DFT results

At the optB86b-vdW on r²SCAN geometries level, W impurity in MoC (molybdenum monocarbide) [P-6m2, #187] (Δμi ≤ 0 and vacancy E_f ≥ 0 as the only bounds on the rich limits, no limits from other compounds) (remark: not checked against measurements) shows an activation energy for interstitial diffusion at equilibrium under Mo-rich conditions, referenced to the most stable site of 12.51 eV and an activation energy for interstitial diffusion at equilibrium under C-rich conditions, referenced to the most stable site of 12.96 eV.